compound	method	remark	bond dissociation energy at 0 K [eV]
SnHI + H channel of gas-phase SnH2I dissociation	r²SCAN-D4//ωB97X-D3(BJ)	not checked against measurements	1.71